Computed values

Q: What does DFT (PBEsol) give for randomly placed F atoms on C sites in tantalum carbide (TaC) [Fm3̄m, No. 225] (defect-to-lattice-site ratio 2.9:100, corresponding to 6% of the carbon positions)?
A: The typical F–F nearest-neighbor distance is 4.60 angstrom, the typical distance d(F–C) to the closest C atom is 3.02 angstrom, the typical distance d(F–Ta) to the closest Ta atom is 2.29 angstrom, the typical C–C nearest-neighbor distance is 3.12 angstrom, the typical distance d(C–Ta) to the closest Ta atom is 2.20 angstrom and the typical Ta–Ta nearest-neighbor distance is 3.02 angstrom.